Task: estimate the PBEsol + Landauer transport result for the Zn impurity in a Σ7 [-111](321) symmetric tilt boundary of FCC Rh (on Rh sites, solute coverage 1.23 atoms/nm²) (remark: the same calculation in r2SCAN missed its lab check on pure metals' clean boundaries; may not be converged).
Answer: solute-induced increase in specific grain boundary resistance -0.009 fΩ m², specific resistance 0.498 fΩ m², mean electron reflection probability 53.4 % and specific Landauer conductance (per unit area) 1.071 ×10¹⁵ S/m²

Task: estimate the HSE06 on r2SCAN geometries result for an O atom (bonded to 2 In and 1 Ga; 2.54 Å from the defect) at an O vacancy with one H 3.2 Å away (charge -1; as H on metal; the missing O was bonded to 1 In and 2 Ga; the metals nearest to the vacant site are In at 1.7 Å, Ga at 1.7 Å, Ga at 2.2 Å, Ga at 2.6 Å and Ga at 3.5 Å) in amorphous ternary oxide containing indium and gallium in a mole ratio of 1 to 1 (remark: such values missed their lab check; a learned potential made the glass; metals trap two of the electrons, and in HSE06 such forms are almost never as stable as charge +1; includes a lasting rearrangement of the glass).
Answer: ¹⁷O QCC (C_Q) 6.31 MHz